formula & symmetry & case & theory & remark & result \\
\hline
PtMn3 & No. 194 & - & LDA & - & density of states at the Fermi level 0.484 states/eV per atom \\
zinc blende tantalum nitride & - & - & GGA-PBE & - & density of states at the Fermi level 0.705 states/eV per atom; Fermi-surface average of v_F 3.619 10⁵ m/s \\
lutetium monoselenide & No. 186 & - & LDA & - & density of states at the Fermi level 1.416 states/eV per atom; Fermi-surface average of v_F 2.550 10⁵ m/s; ΔE relative to the B1 phase 577.0 meV atom⁻¹ \\
CuMgSe2 & No. 156 & - & GGA-PBE & - & density of states at the Fermi level 0.598 states/eV per atom; Fermi-surface average of v_F 3.242 10⁵ m/s \\
NiMnPtPdCo2Fe2 & No. 160 & - & WC & - & density of states at the Fermi level 1.225 states/eV per atom; spin polarization around the Fermi energy -65.81 %; largest single-site spin moment (m_max) 3.270 μB \\
SrPbZrOsO6 & I-4 & - & vdW-DF-C09 & - & density of states at the Fermi level 0.297 states/eV per atom; spin polarization around the Fermi energy -66.68 %; largest single-site spin moment (m_max) 1.265 μB \\
AlTiLa2Se6 & No. 123 & - & r²SCAN & - & density of states at the Fermi level 0.494 states/eV per atom \\
In2Ti4NO & No. 164 & - & GGA-PBE & - & density of states at the Fermi level 0.718 states/eV per atom \\
C15 TiCo2 & Fd-3m & -3% uniaxial strain along [001] & GGA-PBE & - & density of states at the Fermi level 1.509 states/eV per atom; E_strained − E_unstrained 8.209 meV atom⁻¹; applied uniaxial stress (σ > 0 for tension) -7.142 GPa \\
Al4Ir3 & No. 12 & - & GGA-PBE & doubtful: the cell's symmetry or starting geometry may have kept it from a lower structure & density of states at the Fermi level 0.379 states/eV per atom \\
Sn2Si3Ge4C & No. 156 & pressurized to 8 GPa & r²SCAN & doubtful: the k-mesh, or the interpolation on it, may be too coarse & density of states at the Fermi level 0.223 states/eV per atom \\
Ni2GeSi & No. 11 & - & RPBE & - & density of states at the Fermi level 0.268 states/eV per atom \\
GaInAsSb & No. 160 & under biaxial strain of +3% in the (10-10) plane & GGA-PBEsol & - & density of states at the Fermi level 0.115 states/eV per atom; E_strained − E_unstrained 13.73 meV atom⁻¹; ⟨σ_∥⟩ (tension positive) 2.511 GPa \\
VZrC2 & No. 123 & +3% (001) biaxial strain, out-of-plane dimension fixed & r²SCAN & - & density of states at the Fermi level 0.508 states/eV per atom; Fermi-surface average of v_F 3.976 10⁵ m/s; E_strained − E_unstrained 35.01 meV atom⁻¹; ⟨σ_∥⟩ (tension positive) 15.70 GPa \\
SbGaSe2Te & - & atomically thin sheet & LDA & - & density of states at the Fermi level 0.125 states/eV per atom \\
V3S4Se2 & No. 164 & - & rVV10 & - & density of states at the Fermi level 0.490 states/eV per atom; spin polarization around the Fermi energy -0.93 %; largest single-site spin moment (m_max) 0.736 μB \\
WSiC2 & No. 115 & - & vdW-DF-cx & - & density of states at the Fermi level 0.683 states/eV per atom; Fermi-surface average of v_F 4.144 10⁵ m/s \\
NiCoFe2 & No. 123 & - & LDA & - & density of states at the Fermi level 1.232 states/eV per atom; Fermi-surface average of v_F 2.533 10⁵ m/s; largest single-site spin moment (m_max) 1.971 μB \\
C54 TiSi2 & Fddd & -2.4% biaxial strain in the (010) plane & GGA-PBEsol & - & density of states at the Fermi level 0.369 states/eV per atom; ⟨σ_∥⟩ (tension positive) -12.82 GPa \\
HfSiN2 & No. 187 & - & GGA-PBE & - & density of states at the Fermi level 0.104 states/eV per atom \\
Pd3Cd4 & C2/m & - & r²SCAN & - & density of states at the Fermi level 0.336 states/eV per atom \\
In2Ir3LiMg2 & No. 115 & - & PW91 & - & density of states at the Fermi level 0.263 states/eV per atom \\
Pd2CoSi6 & No. 71 & at the lattice parameters of CoNi2Si6 & LDA & - & density of states at the Fermi level 0.119 states/eV per atom \\
NiSi2 & Fm-3m & - & optB88-vdW & - & density of states at the Fermi level 0.287 states/eV per atom; Fermi-surface average of v_F 7.005 10⁵ m/s \\